DFT results

- (Ga, Li) co-doped anatase TiO₂ (2 Ga_Ti + 2 Li_i in 8 f.u.), lowest arrangement found, stress-free, space group P-1, the ideal anatase cell's axes a ≤ b, single domain at 0 K and fixed strain: DFT (PBEsol) (remark: the same calculation in r2SCAN+rVV10 missed its lab check) large-signal εr (E ∥ a, ±1 MV/cm) 87.4, P_ind along a at 1 MV/cm 7.65 μC/cm², Wst (1 MV/cm, E ∥ a) 3.55 J/cm³
- rutile cell of 16 TiO₂ formula units with 2 Ti replaced with Al and 1 O atom removed, lowest arrangement found, (110) film at +2% biaxial strain, space group Cm, the ideal rutile cell's axes a ≤ b, single domain at 0 K and fixed strain: DFT (PBEsol) (remark: the same calculation in r2SCAN+rVV10 missed its lab check; the rutile cell can't hold a distortion that may lower it; for one orientation of the dopants; the cell is polar, so this may be a frozen ferroelectric's response; undoped rutile TiO2 comes out much too soft) out-of-plane dielectric constant between fields of ±1 MV/cm 51.8, induced polarization along the film normal at E = 1 MV/cm (stiffer bias polarity) 4.47 μC/cm², out-of-plane energy storage density at 1 MV/cm (stiffer polarity) 2.23 J/cm³
- layered perovskite Sr₃Ti₂O₇ (Ruddlesden-Popper type) with Pb occupying 1 of the Sr sites in every 2 formula units, stress-free, space group P1, the ideal Ruddlesden-Popper cell's axes a ≤ b, single domain at 0 K and fixed strain: DFT-LDA (remark: the same calculation in r2SCAN+rVV10 missed its lab check; the cell is polar, so this may be a frozen ferroelectric's response) large-signal εr (E ∥ a, ±1 MV/cm) 131, dielectric polarisation induced along a by a 1 MV cm⁻¹ field in the lower-permittivity sense 11.38 μC/cm², volumetric energy density on charging to 1 MV cm⁻¹ in the dielectrically stiffer sense along a 5.24 J/cm³, induced polarization P_ind (1 MV/cm, E ∥ a, softer sense) 11.62 μC/cm², energy storage density at 1 MV/cm along the a axis, in the softer sense 5.30 J/cm³
- perovskite SrTiO3 with 7 Sn for Ti in 8 formula units, one quasi-random cell, stress-free, space group P-1, pseudocubic axes a ≤ b ≤ c, single domain at 0 K and fixed strain: DFT-LDA (remark: not checked against measurements; omits the quantum motion that keeps real SrTiO3 non-polar) large-signal εr (E ∥ a, ±1 MV/cm) 20.8, P_ind along a at 1 MV/cm 1.75 μC/cm², Wst (1 MV/cm, E ∥ a) 0.88 J/cm³
- rutile TiO₂ supercell (8 formula units) containing 2 interstitial H plus 1 Mg substituting for Ti, lowest arrangement found, stress-free, space group Cm, the ideal rutile cell's axes a ≤ b, single domain at 0 K and fixed strain: DFT-LDA (remark: the same calculation in r2SCAN+rVV10 missed its lab check; undoped rutile TiO2 comes out much too soft) large-signal permittivity along c over ±1 MV/cm 84.1, P_ind along c (E = 1 MV/cm) 7.36 μC/cm², dielectric energy density at an applied field of 1 MV/cm in the c direction 3.66 J/cm³
- perovskite BaTiO3 with 1 Ga for Ti and 1 Nb for Ti in 8 formula units, lowest arrangement found, stress-free, space group Cm, pseudocubic axes a ≤ b ≤ c, single domain at 0 K and fixed strain: DFT (PBEsol) (remark: the same calculation in r2SCAN+rVV10 missed its lab check; seems to include a switch that may be irreversible; the cell is polar, so this may be a frozen ferroelectric's response) large-signal εr (E ∥ b, ±1 MV/cm) 128, polarisation response to a 1 MV/cm field along b, in the less polarisable sense 5.73 μC/cm², Wst (1 MV/cm, E ∥ b, stiffer sense) 2.66 J/cm³, P_ind along b at 1 MV/cm (softer field polarity) 16.75 μC/cm², energy stored per unit volume in a 1 MV/cm field along the softer of the ±b directions 7.03 J/cm³
- Ba-doped SrTiO₃ perovskite (3 Ba replacing Sr per 4 f.u.), lowest arrangement found, (001) film clamped to the lattice of SrVO3, space group P4mm, pseudocubic axes a ≤ b, single domain at 0 K and fixed strain: DFT-LDA (remark: the same calculation in r2SCAN+rVV10 missed its lab check; functionals give different forms of the perovskite cell; for one orientation of the dopants; the cell is polar, so this may be a frozen ferroelectric's response; omits the quantum motion that keeps real SrTiO3 non-polar) out-of-plane dielectric constant between fields of ±1 MV/cm 20.7, induced polarization along the film normal at E = 1 MV/cm (stiffer bias polarity) 1.72 μC/cm², out-of-plane energy storage density at 1 MV/cm (stiffer polarity) 0.85 J/cm³
- perovskite SrTiO3 with 1 La for Sr and 1 Al for Ti in 4 formula units, lowest arrangement found, (001) film at -1% biaxial strain, space group P2, pseudocubic axes a ≤ b, single domain at 0 K and fixed strain: r2SCAN+rVV10 with PBEsol's Born charges and ε∞ (remark: this method missed its lab check; for one orientation of the dopants; omits the quantum motion that keeps real SrTiO3 non-polar) out-of-plane dielectric constant between fields of ±1 MV/cm 66.2, induced polarization along the film normal at E = 1 MV/cm (stiffer bias polarity) 5.76 μC/cm², out-of-plane energy storage density at 1 MV/cm (stiffer polarity) 2.79 J/cm³
- rutile polymorph of TiO₂, (100) film clamped to the lattice of MoO2, space group C2, the ideal rutile cell's axes, single domain at 0 K and fixed strain: r2SCAN+rVV10 with PBEsol's Born charges and ε∞ (remark: this method missed its lab check; undoped rutile TiO2 comes out much too soft) out-of-plane dielectric constant between fields of ±1 MV/cm 79.4, P(1 MV/cm) − P(0) along the film normal 6.94 μC/cm², volumetric energy storage density (ESD) at 1 MV/cm applied across the film thickness 3.54 J/cm³
- perovskite cell of 4 SrTiO₃ units with co-substitution of 1 Ti by Ta and 1 O by N, lowest arrangement found, stress-free, space group P4, pseudocubic axes a ≤ b ≤ c, single domain at 0 K and fixed strain: DFT-LDA (remark: the same calculation in r2SCAN+rVV10 missed its lab check; the cell is polar, so this may be a frozen ferroelectric's response; omits the quantum motion that keeps real SrTiO3 non-polar) large-signal εr (E ∥ b, ±1 MV/cm) 134, field-induced polarization along b at 1 MV/cm 11.75 μC/cm², Wst (1 MV/cm, E ∥ b) 5.20 J/cm³
- anatase TiO₂ with 4 Ti replaced by Ce in a supercell of 8 formula units, one quasi-random cell, stress-free, space group P21, the ideal anatase cell's axes a ≤ b, single domain at 0 K and fixed strain: r2SCAN+rVV10 with PBEsol's Born charges and ε∞ (remark: this method missed its lab check; the anatase cell is probably only metastable; the anatase cell is partly reconstructed; functionals disagree on how polar it is) large-signal permittivity along c over ±1 MV/cm 29.2, P_ind along c (E = 1 MV/cm) 2.50 μC/cm², dielectric energy density at an applied field of 1 MV/cm in the c direction 1.25 J/cm³
- perovskite-phase CaTiO₃, (111) film clamped to the lattice of SrRuO3, space group Pc, pseudocubic axes a ≤ b ≤ c, single domain at 0 K and fixed strain: DFT-LDA (remark: the same calculation in r2SCAN+rVV10 missed its lab check; seems to include a switch that may be irreversible; the cell is polar, so this may be a frozen ferroelectric's response; r2SCAN+rVV10 overestimates undoped CaTiO3's permittivity) out-of-plane dielectric constant between fields of ±1 MV/cm 235, induced polarization along the film normal at E = 1 MV/cm (stiffer bias polarity) 19.23 μC/cm², out-of-plane energy storage density at 1 MV/cm (stiffer polarity) 9.48 J/cm³
- perovskite-phase CaTiO₃ with 2 yttrium substituted for calcium and 1 calcium vacancy for every 8 formula units, lowest arrangement found, stress-free, space group Pm, pseudocubic axes a ≤ b ≤ c, single domain at 0 K and fixed strain: r2SCAN+rVV10 with PBEsol's Born charges and ε∞ (remark: this method missed its lab check; the perovskite cell's tilts and polarity may come from its cation order; the cell is polar, so this may be a frozen ferroelectric's response; r2SCAN+rVV10 overestimates undoped CaTiO3's permittivity) large-signal εr (E ∥ b, ±1 MV/cm) 115, field-induced polarization along b at 1 MV/cm 10.12 μC/cm², Wst (1 MV/cm, E ∥ b) 4.42 J/cm³
- anatase polymorph of TiO₂, stress-free, space group I41/amd, the ideal anatase cell's axes a ≤ b, single domain at 0 K and fixed strain: DFT-LDA (remark: the same calculation in r2SCAN+rVV10 missed its lab check) large-signal εr (E ∥ b, ±1 MV/cm) 53.1, field-induced polarization along b at 1 MV/cm 4.61 μC/cm², Wst (1 MV/cm, E ∥ b) 2.30 J/cm³
- rutile TiO₂ codoped with 2 In_Ti and 2 Cl_O per 8 f.u., lowest arrangement found, stress-free, space group Imma, the ideal rutile cell's axes a ≤ b, single domain at 0 K and fixed strain: r2SCAN+rVV10 with PBEsol's Born charges and ε∞ (remark: this method missed its lab check; undoped rutile TiO2 comes out much too soft) large-signal εr (E ∥ b, ±1 MV/cm) 106, field-induced polarization along b at 1 MV/cm 9.27 μC/cm², Wst (1 MV/cm, E ∥ b) 4.12 J/cm³
- perovskite CaTiO3 with 2 Nb for Ti and 1 Ca vacancy in 8 formula units, lowest arrangement found, stress-free, space group P1, pseudocubic axes a ≤ b ≤ c, single domain at 0 K and fixed strain: DFT-LDA (remark: the same calculation in r2SCAN+rVV10 missed its lab check; the cell is polar, so this may be a frozen ferroelectric's response; r2SCAN+rVV10 overestimates undoped CaTiO3's permittivity) large-signal εr (E ∥ a, ±1 MV/cm) 104, dielectric polarisation induced along a by a 1 MV cm⁻¹ field in the lower-permittivity sense 8.65 μC/cm², volumetric energy density on charging to 1 MV cm⁻¹ in the dielectrically stiffer sense along a 4.15 J/cm³, induced polarization P_ind (1 MV/cm, E ∥ a, softer sense) 9.52 μC/cm², energy storage density at 1 MV/cm along the a axis, in the softer sense 4.78 J/cm³